compound  system  theory  remark  isotropic hyperfine coupling constant of ¹⁷⁷Hf [MHz]  axial part (A∥ − A_iso)/2 of the ¹⁷⁷Hf hyperfine tensor [MHz]
m-hafnium oxide  F-Lu pair (F(O)–Lu(Hf)), charge +1, spin 1/2, on the O site with 3 Hf at a mean 2.08 Å, about C1 symmetry, nucleus: Hf with 7 O at 2.04 to 2.24 Å, 2.15 Å from the atom with the most spin  r2SCAN on HSE06 geometries  the isotropic part lacks core polarization  -15.4  -0.66